1. NbTbBa2O6 (1 0 0) surface in I4/m, #87, 5.9 Å film: DFT (r2SCAN) surface energy σ 1.0 J m⁻²
2. Ga3CuIr4 (1 0 0) surface in I4/mmm, #139, 10.6 Å film: HISS electronic density of states near the Fermi level (within about 0.2 eV) 0.292 states/eV per atom